Formula & Space group & System & Method & Mass-weighted displacement ΔQ between the charge states (+1/0) [amu^½ Å] & Largest displacement of an atom between the charge states (+1/0) [Å] \\
\hline
monoclinic HfO2 & P21/c, #14 & niobium dopant on a hafnium site (NbHf), N↑ − N↓ equivalent to 0 μB at q = +1 and 1 μB at q = 0 & DD-r2SCAN & 1.37 & 0.10 \\
Si & - & arsenic-selenium pair (AsSi–SeSi), N↑ − N↓ equivalent to 0 μB at q = +1 and 1 μB at q = 0 & HSE06 & 0.84 & 0.08 \\